Formula & Symmetry & Case & Functional & Outer atoms move out from slab middle (Se) [Å] \\
\hline
Pd₅Se & C2/m, No. 12 & (001) slab, terminated by half a plane of Se over Pd & r2SCAN & -0.47 \\